## V_O in an Pt(111)/m-HfO2(010)/Pt(111) stack, 2.1 Å from the outermost electrode layer at interface 1, site with 2 Hf + 1 Pt nearest neighbours, areal density 9.4×10¹³ cm⁻²
LAK results
remark: one site in one model; run without spin; only its sign was checked against measurements
ΔΦ_e, positive for increasing effective work function: -0.24 eV

## hydrogen interstitial in an ruthenium(0001)/amorphous Al2O3/ruthenium(0001) stack, 3.1 Å into the electrode, measured from interface 1, 10.5×10¹³/cm²
DFT (PBEsol) results
remark: one site in one model; only its sign was checked against measurements
ΔΦ_e, positive for increasing effective work function: 0.01 eV

## vacancy on an O site in a stack of m-HfO2(001) with TaN(001) electrodes on both sides, 2.0 Å from the outermost electrode layer at interface 1, site with 2 Hf + 1 Ta nearest neighbours, areal density 7.5×10¹³ cm⁻²
LAK results
remark: one site in one model; the defect moves or rebonds away from this site; only its sign was checked against measurements
ΔΦ_e, positive for increasing effective work function: 0.06 eV

## interstitial N in a stack of monoclinic HfO2(001) sandwiched between TiN(111) electrodes, at interface 1, 1.4 Å away from the last atomic plane of the electrode, 6.3×10¹³ cm⁻²
LAK results
remark: one site in one model; only its sign was checked against measurements
ΔΦ_e, positive for increasing effective work function: -0.04 eV

## oxygen interstitial in an tungsten(110)/amorphous HfO2/tungsten(110) stack, 3.4 Å into the electrode, measured from interface 1, 8.8×10¹³/cm²
DFT (PBEsol) results
remark: one site in one model; includes a wider rearrangement of the stack; only its sign was checked against measurements
ΔΦ_e, positive for increasing effective work function: -0.05 eV

## interstitial O in an Ru(0001)-electroded amorphous SiO2 stack with an areal O excess of 1.1 nm⁻², at interface 1, 1.2 Å away from the last atomic plane of the electrode, 10.5×10¹³ cm⁻²
hybrid DFT (HSE06) results
remark: one site in one model; run without spin; only its sign was checked against measurements
ΔΦ_e, positive for increasing effective work function: 0.06 eV

## Mo on Hf's site in a stack of monoclinic HfO2(010) between Mo(110) electrodes with 5.6 more O per nm², in monoclinic HfO2, 3.2 Å from the outermost electrode layer at interface 1, site with 7 O nearest neighbours, areal density 9.4×10¹³ cm⁻²
hybrid DFT (HSE06) results
remark: one site in one model; only its sign was checked against measurements
ΔΦ_e, positive for increasing effective work function: 0.04 eV

## interstitial O in a stack of orthorhombic Hf0.5Zr0.5O2 between W(001) electrodes with 6.0 more O per nm², 3.0 Å inside the electrode from interface 1, 7.5×10¹³ per cm²
DFT (PBEsol) results
remark: one site in one model; includes a wider rearrangement of the stack; only its sign was checked against measurements
ΔΦ_e, positive for increasing effective work function: -0.01 eV